* first transition state in the wet etching of SiO₂ by F⁻(aq), modeled as Si-O bond breaking in the SiF₃-OSi(OH)₃ cluster, 1 further explicit water, etchant at 1 mol/L, associative path; at this point: Si-F forms: B3LYP-D4/C-PCM distance between the central Si and the leaving O 1.582 Å, imaginary frequency magnitude 61 cm-1, r(Si–F, forming) 2.842 Å, ∠(incoming group···central atom–leaving group) 79 °
* reaction Rh(EtCp)(chd)* → Rh(chd)* + (EtCp)* on Rh(111) precovered with 10.2 H per nm², 1.57 nm² cell, chd: 1,3-cyclohexadiene: harmonic transition-state theory on optB88-vdW//rev-vdW-DF2 (remark: the same calculation in rev-vdW-DF2 missed its lab check on clean surfaces' barriers; any barrier to entering the layer is left out; DFT didn't follow the whole path; the saddle is mainly another motion than the bond's breaking; may be too fast, as any rise to the separated fragments isn't counted) log10 of the reactive sticking coefficient at 300 °C, neglecting site blocking by the layer 0.0
* In-Ga-Zn oxide (amorphous, 1:3:2 metal atomic ratio), O atom (bonded to 2 In and 2 Ga; 3.35 Å from the defect) at an O vacancy (charge +2; the missing O was bonded to 2 Ga and 1 Zn; nearest metals Ga at 1.9 Å, Zn at 2.1 Å, Ga at 2.6 Å, Ga at 3.2 Å and Zn at 3.3 Å): HSE06 on r²SCAN geometries (remark: such values missed their lab check; a learned potential made the glass) ¹⁷O C_Q 3.60 MHz
* the reaction SiH2Cl2* → SiH2Cl* + Cl* on Ni/Si-terminated NiSi(111) precovered with 1.9 (EtCp) per nm², 1.54 nm² cell: rev-vdW-DF2 (remark: this method missed its lab check on clean surfaces' barriers; only an estimate, as no saddle converged; the clean surface's cell may differ in width; the clean surface's value is doubtful; it binds differently on the clean surface) transition-state energy relative to that on the clean surface, both referenced to the gas phase -0.36 eV
* amorphous SiO2 with 4.1 OH per nm², reaction O-H* + O-Zr(OH)3* → (O)2Zr(OH)2* + H2O (condensation; following O-H* + ZrCl4 → O-ZrCl3* + HCl and then O-ZrCl3* + H2O → O-ZrCl2(OH)* + HCl and then O-ZrCl2(OH)* + H2O → O-ZrCl(OH)2* + HCl and then O-ZrCl(OH)2* + H2O → O-Zr(OH)3* + HCl; the grafted Zr is bonded to one O and one OH of the surface), 1.45 nm² cell: HSE06-D3(BJ)//r²SCAN+rVV10 (remark: not checked against measurements; may be largely strain; one patch of a glass that a learned potential made) activation energy 0.47 eV, reverse activation barrier Ea,r with respect to the adsorbed products 0.44 eV, overall energy barrier including desorption (largest rise from any state to a subsequent one) 0.47 eV
* β-Ga2O3 (C2/m), Al on Ga's site next to interstitial Li, charge +1, on the Ga site with 6 O at 1.94 to 2.07 Å, atom: O with 1 Li at 1.76 Å, 2 Ga at 1.90 to 2.00 Å and 1 Al at 1.92 Å, 1.8 Å from the defect: r²SCAN ΔSCF (remark: such values missed their lab check) oxygen 1s core-electron binding energy minus its value at the same site in the defect-free lattice 0.68 eV, O 1s XPS chemical shift vs. the mean of all oxygen sites in the defect-free crystal 0.46 eV, initial-state O 1s binding-energy shift with respect to the corresponding site in the pristine crystal 0.45 eV, core-hole screening component of the oxygen 1s XPS chemical shift vs. the same crystallographic site in the defect-free crystal 0.23 eV
* the reaction HCOOH* → HCOO* + H* on Ru(10-15) precovered with 8.9 O per nm², 1.35 nm² cell: r²SCAN+rVV10//rev-vdW-DF2 (remark: not checked against measurements; the search may have missed a lower arrangement of the layer) ΔE of reaction with adsorbates at infinite separation -0.33 eV
* wurtzite AlN alloyed with Be and Ge at 4.17% and 4.17% of the cation sites, respectively, 0 GPa, one Al₄₄Be₂Ge₂N₄₈ quasirandom supercell, spatially uniform +P to −P switching through P6_3/mmc: r²SCAN+rVV10 volume per cation site at the transition state 19.36 Å3, c/a ratio at the saddle point 1.286, calculated energy band gap (at the transition state) 3.39 eV
* yttrium- and antimony-doped TiO₂ anatase (1 Y and 1 Sb in place of titanium in 16 formula units), most stable arrangement identified, C2 cell fully relaxed at 0 GPa, ideal anatase axis convention with a ≤ b: r²SCAN+rVV10 (remark: not checked against measurements; includes local shifts around the defects) mean Ti polar displacement along the a axis 0.007 Å, average polar displacement of Ti along b 0.007 Å, site-averaged Ti polar displacement δc 0.000 Å
* Ge:V (Fd-3m, [V] = 3.4×10²⁰ cm⁻³, 0.781% of Ge sites), periodic array of neutral dopants, at the undoped r2SCAN lattice, conduction band edge taken at L: r2SCAN (remark: not checked against measurements) SOC-induced change in E_VBM − EF (undoped host, rigid-band approximation, same hole concentration) 0.088 eV
* a-SiOC with 9% C and no H, with a single Ni interstitial, averaged over the lowest-energy site in each cell: r²SCAN+rVV10 on r²SCAN geometries (remark: not checked against measurements; the glass is a bond-switching model) (+/2+) CTL above the VBM 0.99 eV, (0/+) CTL above the VBM 2.32 eV, (-/0) CTL above the VBM 3.61 eV
* perovskite-phase BaZrO₃ with 2 yttrium substituted for zirconium and 1 oxygen vacancy for every 8 formula units, energetically lowest arrangement found, zero-stress geometry, Pmm2, pseudocubic a ≤ b ≤ c (a shortest, c longest): LDA (remark: the same calculation in PBEsol on the r2SCAN+rVV10 structure missed its lab check) optical dielectric constant along the a axis 4.78, bb component of the electronic dielectric tensor 4.70, optical dielectric constant along the c axis 4.80
* β-Si₃N₄(0001) surface with 6.0 NH₂/nm² and 6.0 NH/nm², reaction N-H* + Ge(OEt)4 → N-Ge(OEt)3* + EtOH (first ligand exchange), 1.50 nm² supercell: transition-state theory on HSE06-D3(BJ)//r²SCAN+rVV10 (remark: r2SCAN+rVV10 missed its lab check on barriers) log10 surface reaction rate constant (s⁻¹, from the adsorbed state, 100 °C) 6.7, log10 surface reaction rate constant (s⁻¹, from the adsorbed state, 200 °C) 8.0, log10 surface reaction rate constant (s⁻¹, from the adsorbed state, 300 °C) 8.9, log10 surface reaction rate constant (s⁻¹, from the adsorbed state, 400 °C) 9.5
* hydroxylated monoclinic ZrO2(001), with 7.5 bridging OH per nm², band of the bend of OH bonded to Mo and two Zr (mixed with the bend of OH bonded to two Zr; the higher in wavenumber of 2 such; one mode per cell) at the reacting site after the step O-H* + MoO2Cl2 → O-MoO2Cl* + HCl, 1.1 nm² cell: PBEsol (remark: such values missed their lab check in r2SCAN+rVV10; the product may have lower forms) harmonic wavenumber 751 cm-1
* amorphous SiO₂ capacitor with TiN(001) electrodes and 1.7 excess O atoms per nm², N atom (bonded to 5 Ti at 2.04 to 2.22 Å; 3.7 Å from the defect's centre; in the electrode's outer plane) at La on Si's site (2.9 Å into the amorphous SiO2 from the electrode's outer plane) in a stack: LAK ΔSCF on r²SCAN geometries (remark: atoms' shifts narrowly missed their lab check; one small model of the interface; atoms move off their sites) N 1s BE shift vs. the same atom without the defect -0.76 eV
* GaN, technetium substitutional on gallium, charge +1, spin 1/2, about Cs symmetry, nucleus: Tc with 4 N at 1.92 to 2.01 Å, part of the defect and with the most spin: DD-PBE0 on HSE06 geometries (remark: transition-metal guests' couplings missed their lab check; the orbital term is left out, and may be large) A_iso(⁹⁹Tc) -260 MHz, ⁹⁹Tc dipolar hyperfine constant b (A∥ = a + 2b) 122 MHz
* gaseous NbCl4(OSiMe3), name: tetrachloro(trimethylsiloxo)niobium: PBE0-D3(BJ)//ωB97X-D3(BJ) (remark: not checked against measurements) first vertical ionization energy 10.04 eV, IE_ad 9.29 eV, vertical first electron affinity 2.35 eV, adiabatic EA 2.75 eV, negative-ion vertical detachment energy 3.06 eV
* fluorinated wurtzite-phase ZnO(101̄0) carrying 11.9 F/nm², surface O atom (bonded to Zn, and to W of the adsorbate; 0.2 Å above the adsorbate-free surface's top heavy atom) beside reacted WF6 (split into F5W (on O and Zn) and F (on Zn)), surface coverage 0.75 nm⁻²: HSE06 ΔSCF on r²SCAN+rVV10 geometries (remark: its lab check passed, but had no case like this; the surface is metastable, as it has a lower form; other products may be lower; less sure, as electrons probably drifted into a level that the hole pulls down) BE(O 1s) relative to E_vac of the surface prior to adsorption (single-line experimental calibration) 538.94 eV, O 1s binding energy shift relative to the substrate peak 1.69 eV
* bare Si(100) slab with p(2×2) dimer buckling, Si atom (bonded to 2 H and 2 N) of intact adsorbed SiH2(NHtBu)2, surface coverage 0.42 nm⁻²: HSE06 ΔSCF on r²SCAN+rVV10 geometries (remark: its lab check passed, but had no case like this; at best metastable, as a reacted form is lower) BE(Si 2p3/2) relative to E_vac of the surface prior to adsorption (single-line experimental calibration) 106.51 eV, Si 2p3/2 binding energy shift relative to the substrate peak 2.21 eV
* gas-phase silylation Co(EtCp)2 + SiH4 → Co(EtCp)(SiH3) + EtCpH, EtCpH: 1-ethylcyclopentadiene: ωB97M-V//ωB97X-D3(BJ) (remark: not checked against measurements; the saddle lies below the separated products; part of the path wasn't followed, so the barrier may be higher) enthalpic barrier at 298 K from infinitely separated reactants along the doublet reaction path 137.5 kJ/mol
* diffusion of the interstitial O along the coincidence interface of Si-terminated CoSi2(111) with Ta-terminated WC-type TaN(0001), matched at 7:12 surface cells, rotated by 10.9°, TaN strained by -2.2% and -2.2%: r2SCAN (remark: this method missed its lab check; an idealized interface) migration barrier along [1̄01] 1.92 eV, migration barrier along [12̄1] 1.92 eV, lowest-direction migration energy relative to bulk 0.77 eV, migration barrier in the easiest direction minus the bulk's, plus the segregation energy -0.79 eV
* CaF2 (Fm-3m), Ti migration by the vacancy mechanism, path: the lowest for long-range travel, on Ca's site, paired with a vacancy of Ca, charge 0: r2SCAN (remark: a rival form or path lies close; not checked against measurements) migration energy Em at ΔV/V0 = -1.5% (hydrostatic) 1.801 eV, migration energy Em at ΔV/V0 = +1.5% (hydrostatic) 1.678 eV, migration energy at -2% biaxial strain in the (001) plane for the most favorable orientation 1.705 eV, migration energy at +2% biaxial strain in the (001) plane for the most favorable orientation 1.563 eV, minimum hopping barrier among orientations at ε = -1% under uniaxial stress σ ∥ [110] 1.685 eV, minimum hopping barrier among orientations at ε = +1% under uniaxial stress σ ∥ [110] 1.686 eV
* 2H-MoSe2 (P63/mmc), Ce on Mo's site, with the pure elements as reservoirs: r²SCAN+rVV10 with HSE06 band edges (remark: not checked against measurements) formation energy ΔEf with the Fermi level at the center of the bandgap -0.12 eV, defect charge state q (EF at midgap) -1 e
* monoclinic HfO₂ with a fluorinated (001) face carrying bridging fluorine at an areal density of 7.6 nm⁻², C atom (in C4F5; bonded to 2 F and C; one of 2 alike) of reacted hexafluorobutadiene (split into C4F5 (on Hf and O) and F (on Hf)), surface coverage 0.95 nm⁻²: r²SCAN+rVV10 (remark: one of several forms of this termination; the surface is metastable, as it has a lower form; other products may be lower) min. C-F bond distance 1.30 Å, longest C–F bond 1.31 Å, bond length d(C-C) 1.34 Å, vertical position with respect to the top non-H surface atom prior to adsorption 2.2 Å
* amorphous In-Ga oxide (In:Ga = 1:1), In atom (with a share of the trapped electrons; neighbours O at 2.09, 2.11, 2.16 and 2.56 Å; nearest metal In at 2.79 Å; 4.7 Å from the defect) at interstitial H (charge -1; as a hydroxyl; nearest metals Ga at 2.6 Å, In at 2.7 Å, In at 2.9 Å, In at 2.9 Å and Ga at 2.9 Å): r²SCAN ΔSCF (remark: not checked against measurements; a learned potential made the glass; metals trap two of the electrons, and in HSE06 such forms are almost never as stable as charge +1; without the cell's charged background, about 0.2 eV higher per unit of positive charge) XPS chemical shift ΔEb of the In 3d level relative to its mean in the defect-free film -0.30 eV
* amorphous ternary oxide containing indium and zinc in a mole ratio of 2 to 1, O atom (bonded to 3 In and 1 Zn at 2.09 to 2.46 Å), defect-free, melt-quenched sample 7: r²SCAN with semicore states (remark: such values missed their lab check; a learned potential made the glass) ¹⁷O C_Q 2.34 MHz
* hydrolysis of the Ti–O bond in the TiO₂ cluster model Ti(OH)F₂-OTi(OH)₃ by H2O in aqueous solution, hydrolysis pathway, in pure water, 3 extra water molecules treated explicitly: r²SCAN-D4/SMD//B3LYP-D4 (remark: this method missed its lab check; includes the metal's uptake of water; the metal may hold too few waters; forms with a further bridge, which can be much lower, were left out) relative Gibbs energy of the pre-reactive complex (25 °C, separated reactants as zero) -29.3 kJ/mol, activation free energy ΔG‡ for breaking the Ti-O bond at 25 °C (referenced to infinitely separated reactants) 14.5 kJ/mol, ΔG(separated reactants → product complex) at 25 °C -3.5 kJ/mol
* antipolar orthorhombic (Pbca) Hf0.5Zr0.5O2 with Sr on 3.12% of the cation sites, compensating vacancies on 1.56% of the O sites and uncompensated vacancies on 1.56% of the O sites, stress-free, one quasi-random Zr16Hf15SrO62 cell: r²SCAN+rVV10 average Bader charge of Sr 1.60 e, average Bader charge of Hf 2.72 e, average Bader charge of Zr 2.62 e, average Bader charge of O -1.36 e
* Ge(110):F (1 F per top Ge), etch step (*Ge)GeF3 + H2O(g) → *GeH + GeF3(OH)(g) (H2O breaking the last Ge-Ge back bond; once the site has reacted with 2 F2), 1.36 nm² surface cell: r²SCAN+rVV10 (remark: its k-points omit Γ, so the gap may be too wide; may include the relief of strain in an etched pit; other bonds change too) E_HOMO − E_vac of the slab (after the step, any gaseous product desorbed) -7.57 eV, E_LUMO of the reacted slab (E_vac = 0, any gas product removed) -5.53 eV
* the aqueous oxidation of the Si-Si bond of SiH(OH)2-SiH3 (a cluster model of silicon) by H2O2 with HCl, 3 further explicit waters, etchant at 1 mol/L, its parts already together, multistep oxidation: r²SCAN-D4/SMD//B3LYP-D4 (remark: this method missed its lab check) Δ‡G at 25 °C (greatest increase from the reactants or any preceding local minimum) 46.8 kJ/mol, base-10 logarithm of the per-bond Eyring rate in s⁻¹ at 25 °C and a pre-associated etchant concentration of 1 mol L⁻¹ 4.6
* 2H-WSe₂, nitrogen substitutional on selenium next to a phosphorus substitutional on selenium, 2H polytype, at the measured lattice, charge 0, C1 symmetry, local vibrational mode: the 3rd highest of 7: r2SCAN mode kinetic energy fraction on the defect N 0.96, kinetic energy distribution (KED) fraction for one tungsten atom 2.02 Å from the defect's nitrogen 0.02, vibration angle of the defect's N atom with respect to the c-axis 75 °
* argutite (GeO₂), gold substitutional on germanium, net charge +1 e: r2SCAN (remark: such values missed their lab check) average change in oxygen 1s binding energy from its perfect-crystal value for 6 atoms 2.0 Å from the defect center (initial-state approximation) 1.09 eV, average change in germanium 2p binding energy from its perfect-crystal value for 2 atoms 2.9 Å from the defect center (initial-state approximation) 0.28 eV, average change in oxygen 1s binding energy from its perfect-crystal value for 4 atoms 3.3 Å from the defect center (initial-state approximation) 0.33 eV, average change in oxygen 1s binding energy from its perfect-crystal value for 3 atoms 3.5 Å from the defect center (initial-state approximation) 0.23 eV, initial-state Ge 2p BE shift vs. pristine bulk (one atom, 3.5 Å from defect center) 0.32 eV, average change in oxygen 1s binding energy from its perfect-crystal value for 2 atoms 5.2 Å from the defect center (initial-state approximation) 0.34 eV